{"formula": "non-crystalline SiO2 with 4.1 surface OH groups per square nanometer", "case": "reaction RuCpEt(CO)2 → Ru(C5H5)Et(CO)* + CO (RuCpEt(CO)2 = dicarbonyl(cyclopentadienyl)(ethyl)ruthenium) at a full inhibitor layer of (dimethylamino)trimethylsilane (bound by SiMe3(NMe2) + H* → SiC3H9* + C2H7N; 2.8 per nm²), 1.45 nm² cell, gas at 10 Pa", "xc": "transition-state theory on HSE06-D3(BJ)//r²SCAN+rVV10", "remark": "not checked against measurements; from a constrained structure, not a true saddle; one patch of a glass that a learned potential made; the final products' energy is unknown; the slab has a lower form; with estimated vibrations", "log₁₀ of the net reaction rate per surface site (s⁻¹) at 150 °C, side reactions ignored": -51.4, "log₁₀ of the net reaction rate per surface site (s⁻¹) at 250 °C, side reactions ignored": -41.8, "log₁₀ of the net reaction rate per surface site (s⁻¹) at 350 °C, side reactions ignored": -35.2}